DFT results

Bi2Fe2O5 in Cc | r2SCAN+U+rVV10 | mass per unit volume: 7.99 g cm⁻³ | energy relative to the most stable decomposition products: 142 meV/atom
SiCN₂ in Pmn2₁, No. 31 | r2SCAN | mass per unit volume: 3.16 g cm⁻³ | energy relative to the most stable decomposition products: 711 meV/atom | energy of cohesion: 5.51 eV atom⁻¹
Co₃Ga₄ in P4/mmm, No. 123 | r2SCAN | mass per unit volume: 8.34 g cm⁻³ | energy relative to the most stable decomposition products: -5 meV/atom | energy of cohesion: 3.85 eV atom⁻¹ | electronic density of states at the Fermi level N(E_F): 0.31 per eV per atom
MnRu2O6 in P-31m | r2SCAN+U | mass per unit volume: 6.06 g cm⁻³ | energy relative to the most stable decomposition products: 60 meV/atom | electronic density of states at the Fermi level N(E_F): 0.05 per eV per atom
AcTiO₃ in Pnma, No. 62 | r2SCAN+U | mass per unit volume: 8.13 g cm⁻³ | energy relative to the most stable decomposition products: -69 meV/atom
In₄Si in P2₁/m, No. 11 | r2SCAN | mass per unit volume: 6.28 g cm⁻³ | energy of cohesion: 2.85 eV atom⁻¹ | electronic density of states at the Fermi level N(E_F): 0.309 per eV per atom
SrCoMoN₃ in C2/m, No. 12 | r2SCAN | mass per unit volume: 5.71 g cm⁻³ | energy relative to the most stable decomposition products: 156 meV/atom | energy of cohesion: 4.93 eV atom⁻¹ | electronic density of states at the Fermi level N(E_F): 0.14 per eV per atom
CuIn₃Si₂ in P-3m1, No. 164 | r2SCAN | mass per unit volume: 5.79 g cm⁻³ | energy relative to the most stable decomposition products: 109 meV/atom | energy of cohesion: 3.33 eV atom⁻¹ | electronic density of states at the Fermi level N(E_F): 0.27 per eV per atom
Y₃Sc₄Zr₃Rh₆B₁₄ in P6/mmm, No. 191 | r2SCAN | mass per unit volume: 6.54 g cm⁻³ | energy relative to the most stable decomposition products: 66 meV/atom | energy of cohesion: 6.36 eV atom⁻¹ | electronic density of states at the Fermi level N(E_F): 0.36 per eV per atom
WCu₃As₄ in P2/m, No. 10 | r2SCAN+rVV10 | mass per unit volume: 8.56 g cm⁻³ | energy relative to the most stable decomposition products: 34 meV/atom | energy of cohesion: 4.13 eV atom⁻¹ | electronic density of states at the Fermi level N(E_F): 0.33 per eV per atom
VCo₄H₅ in I4/m, No. 87 | PBEsol | mass per unit volume: 7.83 g cm⁻³ | energy relative to the most stable decomposition products: -14 meV/atom | electronic density of states at the Fermi level N(E_F): 0.67 per eV per atom
iridium monoboride (IrB) in I4₁md, No. 109 | r2SCAN | mass per unit volume: 15.92 g cm⁻³ | energy relative to the most stable decomposition products: 42 meV/atom | energy of cohesion: 6.88 eV atom⁻¹ | electronic density of states at the Fermi level N(E_F): 0.36 per eV per atom
LaMg₂GaO₅ in P2₁/c, No. 14 | r2SCAN | mass per unit volume: 5.61 g cm⁻³ | energy relative to the most stable decomposition products: 134 meV/atom | energy of cohesion: 5.55 eV atom⁻¹
Al₂C in R-3, No. 148 | r2SCAN | mass per unit volume: 2.84 g cm⁻³ | energy relative to the most stable decomposition products: 53 meV/atom | energy of cohesion: 5.05 eV atom⁻¹ | electronic density of states at the Fermi level N(E_F): 0.09 per eV per atom
Bi₄Te₅ in C2/m, No. 12 | HSE06+D3 | mass per unit volume: 8.56 g cm⁻³
LaTi4Pd2 in Pmmn | r2SCAN | mass per unit volume: 6.71 g cm⁻³ | energy relative to the most stable decomposition products: 50 meV/atom | energy of cohesion: 4.80 eV atom⁻¹ | electronic density of states at the Fermi level N(E_F): 0.99 per eV per atom
Sm₄EuNi₃C in P2₁/m, No. 11 | r2SCAN | mass per unit volume: 7.64 g cm⁻³ | energy relative to the most stable decomposition products: 81 meV/atom | electronic density of states at the Fermi level N(E_F): 0.68 per eV per atom
Zn₂CoF₆ in R-3m, No. 166 | r2SCAN+U | mass per unit volume: 4.59 g cm⁻³ | energy relative to the most stable decomposition products: 90 meV/atom
Mo₄Si in P-4m2, No. 115 | r2SCAN | mass per unit volume: 9.21 g cm⁻³ | energy relative to the most stable decomposition products: 39 meV/atom | energy of cohesion: 5.66 eV atom⁻¹ | electronic density of states at the Fermi level N(E_F): 0.52 per eV per atom
DyPtAu in Pnma, No. 62 | r2SCAN | mass per unit volume: 15.12 g cm⁻³ | energy relative to the most stable decomposition products: 27 meV/atom | electronic density of states at the Fermi level N(E_F): 0.36 per eV per atom
Mg12Cd2Zn4Ni3O21 in Cm | r2SCAN+U | mass per unit volume: 5.25 g cm⁻³ | energy relative to the most stable decomposition products: 55 meV/atom
NbMoSn₂ in P-3m1, No. 164 | r2SCAN | mass per unit volume: 6.92 g cm⁻³ | energy relative to the most stable decomposition products: 70 meV/atom | energy of cohesion: 4.67 eV atom⁻¹ | electronic density of states at the Fermi level N(E_F): 0.38 per eV per atom
IrWSe₅ in P-1, No. 2 | r2SCAN+rVV10 | mass per unit volume: 8.59 g cm⁻³ | energy relative to the most stable decomposition products: 55 meV/atom | energy of cohesion: 4.61 eV atom⁻¹ | electronic density of states at the Fermi level N(E_F): 0.20 per eV per atom
hafnium oxysulfide (HfOS) in P2₁3, No. 198 | r2SCAN | mass per unit volume: 8.21 g cm⁻³ | energy relative to the most stable decomposition products: -4 meV/atom | energy of cohesion: 6.86 eV atom⁻¹
AgTiO2 in C2/m | r2SCAN+U | mass per unit volume: 5.80 g cm⁻³ | energy relative to the most stable decomposition products: 50 meV/atom | electronic density of states at the Fermi level N(E_F): 0.10 per eV per atom
BiTi₂O₆ in C2/c, No. 15 | r2SCAN+rVV10 | mass per unit volume: 6.34 g cm⁻³ | energy relative to the most stable decomposition products: 42 meV/atom | energy of cohesion: 5.89 eV atom⁻¹
KBaMnFeVO₅(PO₄) in C2/m, No. 12 | r2SCAN+U | mass per unit volume: 3.76 g cm⁻³
LiCa2Mn2P3 in P63/mmc | r2SCAN | mass per unit volume: 3.09 g cm⁻³ | energy relative to the most stable decomposition products: 21 meV/atom | energy of cohesion: 3.84 eV atom⁻¹
TaSe in P2₁/m, No. 11 | r2SCAN+rVV10 | mass per unit volume: 10.53 g cm⁻³ | energy relative to the most stable decomposition products: 65 meV/atom | energy of cohesion: 6.21 eV atom⁻¹ | electronic density of states at the Fermi level N(E_F): 0.39 per eV per atom
Cu₂GaGe in P2₁/m, No. 11 | r2SCAN | mass per unit volume: 7.21 g cm⁻³ | energy relative to the most stable decomposition products: 46 meV/atom | energy of cohesion: 3.67 eV atom⁻¹ | electronic density of states at the Fermi level N(E_F): 0.21 per eV per atom
Ca₂BiCl in P6₃/mmc, No. 194 | r2SCAN | mass per unit volume: 4.33 g cm⁻³ | energy of cohesion: 3.47 eV atom⁻¹
Co₂GaTaS₆ in P3m1, No. 156 | r2SCAN+rVV10 | mass per unit volume: 5.47 g cm⁻³ | energy relative to the most stable decomposition products: 54 meV/atom | energy of cohesion: 4.75 eV atom⁻¹ | electronic density of states at the Fermi level N(E_F): 0.21 per eV per atom